Calculated properties

[r2SCAN+rVV10] 3-atom Re cluster on the β-Si₃N₄(101̄0) surface with NH₂ and NH groups at 4.5 and 4.5 per nm², respectively, non-reacted adsorption configuration (remark: this method missed its lab check; may include a change of the surface itself; rests on an intact structure that is metastable against reacting with the surface; the flat form isn't level): energy change on going from the flat-lying to the heaped or upright form = 0.02 eV
[TASK on r2SCAN geometries] P-4m2 InAlP₂ doped with 3.4×10^20 cm^-3 Se on P sites (1.56% substitution), neutral dopants arranged periodically in an ordered alloy, fixed undoped r2SCAN cell, without spin-orbit interaction (remark: the same calculation in HSE06 missed its lab check): m*e,opt of the undoped host in the RBA at matched carrier density = 0.504 m_e, bare plasma frequency ωp of the pristine host under rigid-band n-type doping to the same carrier density = 0.965 eV